{"compound": "a single Co adatom on Si(100)-(2×1), with one NH2 and one H on each dimer, and every NH2 on the same side of the row", "system": "including any reaction with the surface", "method": "r2SCAN+rVV10", "remark": "this method missed its lab check; an atom lies within the surface; it reacts with the surface, and a lower structure may well be missing", "binding energy relative to the free atom (positive = bound) [eV]": 3.73}